First-principles data

ZrNbSn₂Te₇Se [Pm] was studied in MACE-MPA-0 (machine-learned potential) (remark: doubtful: it includes the strain energy of another functional's geometry), where its mixing energy relative to ZrNbSn₂Te₈ and ZrNbSn₂Se₈ in the Pm structure equals -8.063 meV/atom. Within MACE-MPA-0 (machine-learned potential), ZrNbSn₂Te₄Se₄ [Pm] (remark: doubtful: it includes the strain energy of another functional's geometry) is found to have a mixing energy relative to ZrNbSn₂Te₈ and ZrNbSn₂Se₈ in the Pm structure of -4.575 meV/atom.